| Formula | Space group | System | Theory | Remark | Result |
|---|---|---|---|---|---|
| homogeneous gas reaction MoOCl4 + N2H4 → Mo(NH2NH)(OH)Cl4 (addition route) | - | - | r2SCAN-D4//ωB97X-D3(BJ) | not checked against measurements | molar reaction enthalpy ΔrH at T = 298 K -32.8 kJ mol⁻¹ |
| amorphous multicomponent oxide with In, Ga and Zn cations in a mole ratio of 3:2:1 | - | O atom (bonded to 3 In; 3.08 Å from the defect) at an O vacancy holding one H (charge +1; as H on metal; the missing O was bonded to 2 In, 1 Ga and 1 Zn; nearest metals Ga at 1.9 Å, Zn at 2.5 Å, In at 2.7 Å, In at 3.1 Å and In at 3.6 Å) | r2SCAN | such values missed their lab check; a learned potential made the glass | ¹⁷O quadrupole coupling constant (C_Q) 5.17 MHz; η (EFG) 0.09 |
| monoclinic InGaZnO4 | P2/m | O_{i}–Sn_{In} center, Ga/Zn row ordering, q = +1, point group C1 | PBEsol at r2SCAN's lattice | the structure may be metastable in r2SCAN | d(O–O) at the defect 1.435 Å |
| N substituting for one Al atom in the outermost atomic layer of Al-terminated NiAl(100) | - | N moves off-site on relaxation | r2SCAN+rVV10 on rescaled rev-vdW-DF2 geometries | the same calculation in rev-vdW-DF2 missed its lab check on pure metals; the clean slab may be magnetic; metastable, as the impurity lies over 1 eV lower away from the site | E_subst for N replacing Al, with μ(N) = E(NH3, gas) − (3/2)E(H2, gas) and μ(Al) = E(solid Al) per atom 2.72 eV |